Computed values

According to rev-vdW-DF2, the bismuth manganese sulfide BiMnS₃ (C2/m) has a formation energy per atom of -0.47 eV/atom. At the PBEsol level, rock-salt lithium bromide (Fm3̄m) (+1.8% shear, axes [001] and [110]) shows an elastic strain energy of 0.394 meV per atom and a shear stress component of 0.355 GPa.